Computed values

[rev-vdW-DF2] MoRe2S5Te (Cm) (remark: doubtful: the cell and its end members may not have kept one structure): mixing energy relative to Mo3S5Te and Re3S5Te in the Cm structure = 2.458 meV atom⁻¹